DFT results

vdW-DF2 predicts that atomic F adsorbed on bare Pt(111) (coverage 0.94 per nm²) has a shortest bond from adsorbate F to surface Pt of 2.01 Å.